DFT results

Formula, Case, Functional, Remark, "log10 of the lowest-barrier hop rate per second, charge -1, F moving to another site, at 100 °C", "log10 of the lowest-barrier hop rate per second, charge -1, F moving to another site, at 250 °C", "log10 of the lowest-barrier hop rate per second, charge -1, F moving to another site, at 400 °C"
fluorine interstitial defect in amorphous In-Ga-Zn oxide of metal composition In:Ga:Zn = 4:1:1, site-averaged, r2SCAN + transition-state theory, a learned potential made the glass; not checked against measurements; a lower hop is often missed; one hop doesn't show how mobile it is, -0.4, 3.4, 5.5